DFT results

Formula, Symmetry, System, Method, Remark, Formation energy [eV per atom], lab value
TiNbC, "P-3m1, No. 164", P-3m1 order with 12% unlike pairs, SOGGA11, -, -0.8, -
SrSi4O9, "C2, No. 5", -, GGA-PBEsol, -, -2.9, -
RuSn2, Fm-3m, -, r²SCAN, -, 0.0, -
Ga4NPAs2, "C2, No. 5", -, SOGGA11, -, -0.1, -
Al2GeSe, "I-42d, No. 122", -, r²SCAN, -, -0.4, -
Ti3C2, "P-3m1, No. 164", -, OFR2, -, -0.9, -
ordered Cs0.5K2.5P, "P3m1, No. 156", -, GGA-PBEsol, -, -0.2, -
MnHgI2, "C2/m, No. 12", -, r²SCAN, doubtful: it includes the strain energy of another functional's geometry, -0.7, -
Cs2MgMnAg2S4, "C222, No. 21", -, SevenNet-0+D3(BJ) (machine-learned potential), -, -0.9, -
Mg2GdPt9, R-3m, -, GGA-PBEsol, -, -0.6, -
Sc3SnO2, "P6_3/mmc, No. 194", -, r²SCAN, -, -2.3, -
Sr2HfBiO6, P21/c, -, vdW-DF2, doubtful: it includes the strain energy of another functional's geometry, -2.9, -
Ga2In2P3As, "Cc, No. 9", -, r²SCAN, -, -0.4, -
Nb2Ta5, "R-3m, No. 166", -, PET-OMat-S (machine-learned potential), -, 0.0, -
Ba2Os3O8, C2/m, -, LDA, doubtful: it includes the strain energy of another functional's geometry, -2.0, -
AgIn5, P4/mmm, -, HSE, doubtful: it includes the strain energy of another functional's geometry, 0.0, -
Cu5Zn2Ga, "I4/mmm, No. 139", -, GGA-PBEsol, -, -0.1, -
Hf2TaNbCr8, "P-4m2, No. 115", -, MS-B86bl, -, 0.0, -
Ti3Co2Al3, "P-62m, No. 189", -, HSE, -, -0.4, -
Ga4N2PAs, "P3m1, No. 156", -, MS-PBEl, -, -0.1, -
NbSe2, Pa-3, -, rev-vdW-DF2, -, -0.4, -
LiO, "P6_3/mmc, No. 194", started as wurtzite, PBEsol+D3(BJ), doubtful: it includes the strain energy of another functional's geometry, -0.9, "Li2O2 (hexagonal, P63/mmc): formation enthalpy -636 kJ/mol"
Ti5Ir, "C2/m, No. 12", -, GGA-PBEsol, -, -0.4, -
AlGaNAs, "Pmm2, No. 25", -, HSE, doubtful: it includes the strain energy of another functional's geometry, -0.4, -